Rh(C2H5)Cl2/Rh(111) adsorption system by rev-vdW-DF2 => longest Rh–Cl bond in the adsorbed species 2.58 Å